DFT results

r2SCAN molecular dynamics predicts that a primary As recoil in InGaAs2 (indium gallium arsenide) (CuAu-ordered ZB, knock-on atom with 2 Ga and 2 In neighbours, 144-atom box at 0 K, recoil direction [0.53 -1 -0.79], 57° off the nearest bond, undeflected path passing 1.5 Å from the In atom 4.7 Å ahead, single 11.9 eV recoil run) has a PKA displacement at t = 7.09 fs of 0.39 angstrom, a PKA displacement at t = 9.17 fs of 0.50 angstrom, a PKA displacement at t = 13.43 fs of 0.72 angstrom, a PKA displacement at t = 17.82 fs of 0.95 angstrom, a PKA displacement at t = 27.02 fs of 1.39 angstrom and a PKA displacement at t = 41.72 fs of 2.06 angstrom. r2SCAN molecular dynamics gives a primary Ga recoil in cubic GaSb (gallium antimonide) [F-43m] (4-fold coordinated by Sb, 144 atoms in the cell, 0 K, knock-on direction ≈3° from [100] and 53° from an outward bond vector, Sb atom 4.7 Å ahead and 2.0 Å off that line, one run with recoil energy 13.1 eV) a PKA displacement at t = 655.84 fs of 4.87 angstrom, a PKA displacement at t = 978.34 fs of 4.36 angstrom and a PKA displacement at t = 1465.84 fs of 3.39 angstrom. r2SCAN molecular dynamics gives a primary Si recoil in SiO2 (silica) (180-atom α-quartz-type supercell at 0 K, 35.7 eV transferred to a primary knock-on atom with 4 bonded O neighbors, impulse tilted approx. 3° from [10-10] and 50° from the direction toward one of them, O atom at forward distance 4.0 Å and perpendicular distance 1.0 Å, individual trajectory) a PKA displacement at t = 3.59 fs of 0.55 angstrom, a PKA displacement at t = 5.07 fs of 0.75 angstrom, a PKA displacement at t = 7.4 fs of 1.06 angstrom, a PKA displacement at t = 10.78 fs of 1.49 angstrom, a PKA displacement at t = 16.22 fs of 2.11 angstrom and a PKA displacement at t = 24.63 fs of 2.92 angstrom. r2SCAN molecular dynamics gives a primary In recoil in cubic InP (indium phosphide) [F-43m] (E_recoil = 14.3 eV, single run, T = 0 K, N = 144 atoms, CN = 4 (P), PKA direction [0.34 0.92 -1], 49° off the PKA→P bond vector, impact parameter b = 1.0 Å to In 4.0 Å ahead) a PKA displacement at t = 76.85 fs of 2.87 angstrom, a PKA displacement at t = 113.93 fs of 3.46 angstrom, a PKA displacement at t = 169.98 fs of 4.06 angstrom, a PKA displacement at t = 248.25 fs of 4.54 angstrom, a PKA displacement at t = 374.22 fs of 4.68 angstrom and a PKA displacement at t = 560.76 fs of 5.35 angstrom. r2SCAN molecular dynamics predicts that a primary F recoil in AlF3 (aluminum fluoride) (α-AlF3, 2 Al neighbours, 176-atom supercell at 0 K, PKA direction ≈3° from [0001], 54° from the closest bond direction, impact parameter 0.8 Å with the F atom 4.1 Å ahead, single trajectory at E_PKA = 15.7 eV) has a PKA displacement at t = 31.26 fs of 2.48 angstrom, a PKA displacement at t = 46.49 fs of 2.87 angstrom, a PKA displacement at t = 69.68 fs of 2.83 angstrom, a PKA displacement at t = 103.62 fs of 2.85 angstrom and a PKA displacement at t = 152.16 fs of 2.83 angstrom. r2SCAN molecular dynamics gives a primary Si recoil in Si2N2O (disilicon dinitride oxide) (sinoite structure, c < b < a, PKA with 3 N and 1 O nearest neighbours, 200 atoms at 0 K, launch direction about 3° from a bond, pointing toward that neighbour, 3° from the closest bond, 97° from c, closest pass 0.1 Å to the O atom 1.6 Å ahead, a single trajectory at a recoil energy of 32.6 eV) a PKA displacement at t = 3.76 fs of 0.53 angstrom, a PKA displacement at t = 5.34 fs of 0.67 angstrom, a PKA displacement at t = 7.78 fs of 0.78 angstrom, a PKA displacement at t = 10.8 fs of 0.83 angstrom, a PKA displacement at t = 16.1 fs of 0.85 angstrom and a PKA displacement at t = 24.28 fs of 0.76 angstrom. r2SCAN molecular dynamics predicts that a primary Mo recoil in MoS2 (molybdenum disulfide) (2H stacking, CN = 6 (S), 150-atom cell, 0 K, cell parameters from r2SCAN+rVV10, launched in the [0.69 0.31 -1 -0.51] direction, 31° off the nearest bond, miss distance 1.2 Å from the S atom 2.1 Å in front, one MD trajectory, 22.6 eV PKA) has a PKA displacement at t = 67.83 fs of 2.70 angstrom, a PKA displacement at t = 101.31 fs of 3.55 angstrom, a PKA displacement at t = 152.15 fs of 4.15 angstrom, a PKA displacement at t = 228.12 fs of 3.60 angstrom, a PKA displacement at t = 339.46 fs of 2.66 angstrom and a PKA displacement at t = 509.32 fs of 2.57 angstrom. r2SCAN molecular dynamics predicts that a primary Al recoil in hexagonal AlN (aluminum nitride) [P63mc] (B4 (wurtzite) structure, knock-on atom with 4 bonds to N, 192-atom box at 0 K, knock-on direction [-0.73 1 -0.27 -0.28], 43° from aiming at a first neighbour, N atom at forward distance 3.5 Å and lateral offset 1.0 Å, one simulation with 88.7 eV initial kinetic energy) has a PKA displacement at t = 36.65 fs of 3.91 angstrom, a PKA displacement at t = 54.96 fs of 4.07 angstrom, a PKA displacement at t = 80.21 fs of 3.93 angstrom, a PKA displacement at t = 120.4 fs of 3.50 angstrom, a PKA displacement at t = 181.3 fs of 3.41 angstrom and a PKA displacement at t = 270.39 fs of 3.32 angstrom. r2SCAN molecular dynamics predicts that a primary P recoil in cubic GaP (gallium phosphide) [F-43m] (struck atom bonded to 4 Ga, 15.7 eV transferred, single event, 144 atoms per cell, 0 K, initial momentum along [1 0.08 0.09], 55° off the direction to a bonded atom, Ga lying 4.3 Å downrange at a lateral offset of 1.4 Å) has a PKA displacement at t = 39.7 fs of 2.88 angstrom, a PKA displacement at t = 57.13 fs of 3.18 angstrom, a PKA displacement at t = 89.73 fs of 3.37 angstrom, a PKA displacement at t = 131.38 fs of 3.70 angstrom, a PKA displacement at t = 196.56 fs of 4.60 angstrom and a PKA displacement at t = 289.37 fs of 4.67 angstrom.